Calculated properties

[PBEsol] Ag2WSe4, niobium dopant on a tungsten site in a sheet, 1 out of 4: workfunction = 5.5 eV
[MACE-MPA-0 (machine-learned potential)] Cd5S4Se (11-20) surface in R-3m, rhombohedral, thickness t = 7.7 Å: specific surface energy = 0.4 J m⁻²
[PBEsol] Li2SiO3 in Cmc21, Ge substituting for Si, 1 in 6: ΔE_sub = 3.5 eV
[PBEsol] Ca4Pt3Ag in R-3m, (10-10) surface, 5.7 Å film (remark: doubtful: the cells may differ in a second way, such as a distortion that only some of them made, so their differences needn't come from the stated change): workfunction = 3.0 eV